First-principles data

Q: What does DFT-PBEsol give for CsCl-type CoFe (under uniaxial strain of +2% in the [111] direction)?
A: The lattice parameter along the a axis is 2.809 Å, the D_calc is 8.599 g cm⁻³, the average distance from each atom to its closest neighbor is 2.420 Å, the minimum first-shell distance around Fe is 2.420 Å, the d_max from Fe to its first coordination shell is 2.473 Å and the strain averaged over the two transverse directions is -0.457 %.
In experiments on unstrained CoFe (CsCl type, Pm-3m), a = 2.857 Å. In experiments on unstrained CoFe (wairauite, Pm-3m), the density is 8.23 g/cm³ (calculated from X-ray cell).

Q: What does DFT-PBEsol give for Ba2RuSnO6 (P4/mmm) (-1% biaxial strain in the (001) plane)?
A: The lattice parameter along the a axis is 3.972 Å, the unit-cell parameter c is 8.287 Å, the D_calc is 7.500 g cm⁻³, the average distance from each atom to its closest neighbor is 2.160 Å, the minimum first-shell distance around Sn is 1.986 Å and the d_max from Sn to its first coordination shell is 2.110 Å.

Task: estimate the DFT-PBEsol result for tetragonal Co2IrPd2Si5 (P4mm).
Answer: lattice parameter along the a axis 2.845 Å, unit-cell parameter c 15.21 Å, D_calc 8.951 g cm⁻³, average distance from each atom to its closest neighbor 2.469 Å, minimum first-shell distance around Pd 2.599 Å and d_max from Pd to its first coordination shell 3.096 Å

Task: estimate the DFT-PBEsol result for rhombohedral PdCo (R-3m) ((0001) in-plane biaxial strain of -1.5%) (remark: not the ground state).
Answer: lattice parameter along the a axis 2.605 Å, unit-cell parameter c 12.77 Å, D_calc 10.98 g cm⁻³, average distance from each atom to its closest neighbor 2.605 Å, minimum first-shell distance around Co 2.605 Å and d_max from Co to its first coordination shell 2.605 Å

Task: estimate the PBE+D3(BJ) result for monoclinic Sb4Se3SI4 (Pm) (under uniaxial strain of +2% in the [100] direction).
Answer: lattice parameter along the a axis 8.759 Å, lattice constant b 4.090 Å, unit-cell parameter c 10.26 Å, D_calc 5.710 g cm⁻³, average distance from each atom to its closest neighbor 2.789 Å and minimum first-shell distance around Se 2.639 Å

Task: estimate the DFT-r2SCAN result for orthorhombic NbRhCoAg (Pmmm).
Answer: lattice parameter along the a axis 3.535 Å, lattice constant b 4.019 Å, unit-cell parameter c 4.049 Å, D_calc 10.47 g cm⁻³, average distance from each atom to its closest neighbor 2.676 Å and minimum first-shell distance around Ag 2.676 Å

Q: What does DFT-PBE give for monoclinic ordered In0.5Ga0.5As (Cm)?
A: The lattice parameter along the a axis is 21.97 Å, the lattice constant b is 4.224 Å, the unit-cell parameter c is 7.317 Å, the D_calc is 5.204 g cm⁻³, the average distance from each atom to its closest neighbor is 2.537 Å and the cell angle beta (conventional cell) is 109.5 degrees.

Q: What does DFT-PBE give for orthorhombic LiInOTe (Pmm2) ((001) in-plane biaxial strain of -1.5%)?
A: The lattice parameter along the a axis is 3.701 Å, the lattice constant b is 4.076 Å, the unit-cell parameter c is 5.823 Å, the D_calc is 5.015 g cm⁻³, the average distance from each atom to its closest neighbor is 2.311 Å and the strain perpendicular to the (001) plane is 2.663 %.

Q: What does DFT-r2SCAN give for monoclinic Pt2Pd2GeSi3 (Pm)?
A: The lattice parameter along the a axis is 5.626 Å, the lattice constant b is 3.583 Å, the unit-cell parameter c is 6.066 Å, the D_calc is 10.32 g cm⁻³, the average distance from each atom to its closest neighbor is 2.435 Å and the cell angle beta (conventional cell) is 90.31 degrees.

Q: What does DFT-PBEsol give for orthorhombic Hf2ZrTiO8 (Pmm2) (under 1.5 GPa pressure)?
A: The lattice parameter along the a axis is 3.514 Å, the lattice constant b is 7.047 Å, the unit-cell parameter c is 5.141 Å, the D_calc is 8.140 g cm⁻³, the average distance from each atom to its closest neighbor is 1.997 Å and the minimum first-shell distance around O is 1.925 Å.

Q: What does DFT-PBE give for monoclinic CoNiSb6 (C2/m) ((001) in-plane biaxial strain of -1%)?
A: The lattice parameter along the a axis is 12.82 Å, the lattice constant b is 9.087 Å, the unit-cell parameter c is 9.170 Å, the D_calc is 7.372 g cm⁻³, the average distance from each atom to its closest neighbor is 2.538 Å and the minimum first-shell distance around Sb is 2.526 Å.

Task: estimate the DFT-PBE result for tetragonal In3GaAs2Sb2 (P-4m2).
Answer: lattice parameter along the a axis 4.464 Å, unit-cell parameter c 12.61 Å, D_calc 5.336 g cm⁻³, average distance from each atom to its closest neighbor 2.700 Å, minimum first-shell distance around As 2.699 Å and d_max from As to its first coordination shell 2.699 Å